DFT results

Within RPBE//rev-vdW-DF2, CH3OH* dissociation to CH2OH* and H* on the Ru(0001) surface at a Cp precoverage of 1.3 nm⁻² (surface cell area 1.59 nm²) is found to have an activation barrier from the adsorbed reactant of 0.92 eV and a reverse activation barrier from the separately adsorbed products of 0.88 eV.
Within r2SCAN+rVV10//rev-vdW-DF2, the reaction SiH3N(CH3)2* → SiH2N(CH3)2* + H* on Co/Si-terminated CoSi(100) precovered with 1.9 (Cp) per nm² (1.56 nm² cell) (remark: the same calculation in rev-vdW-DF2 missed its lab check on clean surfaces' barriers; it may split as it lands; the slab's lower magnetic state isn't used) is found to have an activation barrier from the adsorbed reactant of 0.05 eV.
the reaction BH2N(C(CH3)(NCH3))(CH3)* → Me-amd* + BH2* on Cu(111) (Me-amd: N,N'-dimethylacetamidinate) was studied in rev-vdW-DF2 (remark: this method missed its lab check; a lower, chelated state may have been missed), where its activation barrier from the adsorbed reactant equals 1.13 eV.
the reaction SiHCl3* → SiCl3* + H* on Si-terminated C54-TiSi2(111) precovered with 3.9 (Cp) per nm² (surface cell area 1.82 nm²) was studied in rev-vdW-DF2 (remark: this method missed its lab check on clean surfaces' barriers; the layer has a lower arrangement that the search missed; DFT didn't follow the whole path; the saddle is mainly another motion than the bond's breaking), where its activation barrier from the adsorbed reactant equals 1.76 eV and its energy of the transition state relative to the gas-phase reactant equals 1.38 eV.
the elementary step MoO(OH)I2* + * → MoOI2* + OH* on Mo(111) was studied in optB88-vdW//rev-vdW-DF2 (remark: the same calculation in rev-vdW-DF2 missed its lab check), where its activation barrier from the adsorbed reactant equals 0.32 eV.
Within RPBE//rev-vdW-DF2, Al(CH3)F2(a) → AlF2(a) + CH3(a) at the Al-terminated Ni2Al3(10-11) surface is found to have an activation barrier from the adsorbed reactant of 0.95 eV and an energy of the transition state relative to the gas-phase reactant of -0.81 eV.
Within optB88-vdW//rev-vdW-DF2, the dissociation of adsorbed TaCl5 into adsorbed TaCl4 and adsorbed Cl on the Si-terminated (10-12) surface of TaSi2 precovered with 7.9 Cl per nm² (surface cell area 1.53 nm²) (remark: the same calculation in rev-vdW-DF2 missed its lab check on clean surfaces' barriers; the surface itself rearranges; the layer rearranges into a lower form than its reference; the layer has a lower arrangement that the search missed; the saddle has no imaginary mode on a rigid slab; counts from the reactant's rearranged layer; the top may be too high, as its layer is in a higher form than the reactant's; may include a further rebuilding of the surface) is found to have an activation barrier from the adsorbed reactant of 1.83 eV.
Within optB88-vdW//rev-vdW-DF2, CH3OH* → CH3O* + H* on Rh(111) with 2.5 Me-amd per nm² (1.57 nm² cell, Me-amd: N,N'-dimethylacetamidinate) (remark: the same calculation in rev-vdW-DF2 missed its lab check on clean surfaces' barriers) is found to have an activation barrier from the adsorbed reactant of 0.81 eV and a reverse activation barrier from the separately adsorbed products of 0.76 eV.
Within rev-vdW-DF2, the H2O2* → 2 OH* step on Ir(111) bearing an adlayer of 2.9 CH2CHCH2/nm² (surface cell area 1.03 nm²) (remark: this method missed its lab check on clean surfaces' barriers) is found to have an activation barrier from the adsorbed reactant of 0.05 eV and a reverse activation barrier from the separately adsorbed products of 2.69 eV.
Within optB88-vdW//rev-vdW-DF2, the reaction Ta(HN(CH3)2)(N(CH3)2)4(NH2)* → Ta(N(CH3)2)4(NH2)* + HN(CH3)2* on N-terminated ε-TaN(10-11) (remark: the same calculation in rev-vdW-DF2 missed its lab check) is found to have an activation barrier from the adsorbed reactant of 0.29 eV.
the surface reaction SiHCl3* → SiCl3* + H* over NiSi(111) (Ni/Si termination) at an iPr-amd coverage of 1.3 per nm² (1.54 nm² cell, iPr-amd: N,N'-diisopropylacetamidinate) was studied in rev-vdW-DF2 (remark: this method missed its lab check on clean surfaces' barriers; the layer rearranges into a higher form than its reference, and a lower one may exist), where its activation barrier from the adsorbed reactant equals 0.53 eV and its energy of the transition state relative to the gas-phase reactant equals 0.05 eV.
the reaction CF3CCHC(CF2)O* → CF2CCHC(CF2)O* + F* on Al/Cu-terminated θ-CuAl2(101) was studied in r2SCAN+rVV10//rev-vdW-DF2 (remark: the same calculation in rev-vdW-DF2 missed its lab check), where its activation barrier from the adsorbed reactant equals 0.20 eV.
the reaction MoOCl4* → MoCl4* + O* on Si-terminated Mo3Si(110) precovered with 7.4 Cl per nm² (1.35 nm² cell) was studied in optB88-vdW//rev-vdW-DF2 (remark: the same calculation in rev-vdW-DF2 missed its lab check on clean surfaces' barriers; the layer rearranges into a higher form than its reference, and a lower one may exist), where its activation barrier from the adsorbed reactant equals 1.47 eV.
the reaction SiI2N(CH3)2* → SiIN(CH3)2* + I* on Si/Ti-terminated Ti5Si3(0001) was studied in r2SCAN+rVV10//rev-vdW-DF2 (remark: the same calculation in rev-vdW-DF2 missed its lab check; run without spin, with rev-vdW-DF2's change with spin added; the program warned about an electronic state), where its activation barrier from the adsorbed reactant equals 0.82 eV.
Within r2SCAN+rVV10//rev-vdW-DF2, the reaction cyclo[CH2CH2CH2CH2CH2]* → cyclo[CH2CH2CH2CH2CH]* + H* on Al-terminated D023-ZrAl3(110) (remark: the same calculation in rev-vdW-DF2 missed its lab check) is found to have an activation barrier from the adsorbed reactant of 1.29 eV and an energy of the transition state relative to the gas-phase reactant of 0.91 eV.
the reaction Ru(chd)(CO)3* → Ru(CO)3* + chd* on Al-terminated RuAl(100) precovered with 4.3 C2H5 per nm² (1.61 nm² cell, chd: 1,3-cyclohexadiene) was studied in r2SCAN+rVV10//rev-vdW-DF2 (remark: the same calculation in rev-vdW-DF2 missed its lab check on clean surfaces' barriers), where its activation barrier from the adsorbed reactant equals 0.91 eV.